Computed values

With r2SCAN+rVV10, we obtain for a Zr atom (bonded to 4 N, and to N of the surface) of intact adsorbed Zr(NEtMe)4 on clean, distorted cubic TaN(100) surface (adsorbate coverage of 0.65 per nm²) (remark: the thin slab distorts; the surface is metastable, as it has a lower form) a shortest Zr-N bond distance of 2.11 angstrom, a longest Zr–N bond length of 2.33 angstrom, a Zr–N bond length to the surface of 2.09 angstrom and a height h above the top non-H atom of the adsorbate-free slab of 2.1 angstrom.